{"compound": "cubic Sc₃HfTc₂Al₂", "space_group": "Pn-3m, no. 224", "method": "r2SCAN", "mass density [g/cc]": 6.52, "formation energy with respect to competing phases [meV/atom]": 55, "E_coh [eV per atom]": 5.20, "DOS at EF [per eV per atom]": 0.46}
{"compound": "rhombohedral Bi₂MnTiO₆(01-12) slab", "space_group": "R3, no. 146", "method": "r2SCAN+U", "E_surf [J m-2]": 0.67}
{"compound": "PtS", "space_group": "P42/mmc", "method": "Meep, on r2SCAN with the gap of HSE06", "extinction ratio of the wire-grid polariser at a wavelength of 193 nm [dB]": 33.2, "WGP transmission T (λ = 193 nm) [%]": 28}
{"compound": "trigonal LiHf₄TiCo₅Sb₄Te₂", "space_group": "P3m1, no. 156", "method": "r2SCAN", "bulk modulus [GPa]": 90}
{"compound": "Y2Sc4Si6O21", "space_group": "C2/m", "method": "r2SCAN, at 300 K with vibrations", "equilibrium volume at 300 K (r2SCAN + phonons) [Å3/atom]": 12.07}
{"compound": "KNa8V3O3S9", "space_group": "P21", "method": "HSE06", "computed energy band gap [eV]": 2.98}
{"compound": "CaSnN2", "space_group": "R-3m", "method": "HSEsol", "volume per atom [Å3/atom]": 12.7}
{"compound": "monoclinic GaAlB₂O₆", "space_group": "C2/c, no. 15", "method": "r2SCAN", "computed energy band gap [eV]": 5.69}
{"compound": "Ca3Cu2Zn2P4", "space_group": "P-3m1", "system": "temperature: 300, bands: hse06, carriers: electrons, doping: 19", "method": "strained cells' levels (r2SCAN, without spin-orbit coupling)", "deformation potential constant E1 for electrons [eV]": 3.1}
{"compound": "tetragonal Sm₃Cu₂O₆", "space_group": "I4/mmm, no. 139", "method": "r2SCAN, for the best-conducting or the mean polarisation", "interband onset energy (interband ε₂ = 1, best-conducting or average polarisation) [eV]": 2.37, "first plasmon energy Ep (best-conducting or mean polarisation) [eV]": 1.54}
{"compound": "rhombohedral Li₄Ga₂Al(11-20) slab", "space_group": "R-3m, no. 166", "method": "r2SCAN", "E_surf [J m-2]": 0.70}
{"compound": "HgInPSe", "space_group": "R3m", "method": "r2SCAN+rVV10", "modulus of rigidity [GPa]": 23, "tensile modulus [GPa]": 61}